* anatase-type TiO₂ with a clean exposed (101) plane, ordered monolayer of the thiol C6H6S (R-SH → RS* + H*, R = phenyl, H* on a surface anion), 2.58 molecules per nm², 1 per cell: r2SCAN+rVV10 on rev-vdW-DF2 geometries (remark: this kind of calculation missed its lab check; such changes were mostly too negative; protons moved, so the layer isn't quite the equation's product) coating-induced work function change Δφ from the vacuum level shift under flat-band conditions -1.10 eV
* HfO₂(001) (monoclinic, clean surface), ordered monolayer of the carboxylic acid C11H5F17O2 (R-COOH → RCOO* + H*, R = 1H,1H,2H,2H-perfluorodecyl, H* on a surface anion), 2.53 molecules per nm², 2 per cell: r2SCAN+rVV10 on rev-vdW-DF2 geometries (remark: this kind of calculation missed its lab check; such changes were mostly too negative; includes a rearrangement of the surface) coating-induced work function change Δφ from the vacuum level shift under flat-band conditions -0.97 eV